DFT results

With HSE06 hybrid DFT, we obtain for a neutral W vacancy (site 2 of 3) in NbW6Mo (P4/mmm) (32-atom cell) a N(E) within ~0.4 eV of E$_{F}$ of 0.413 states/eV per atom.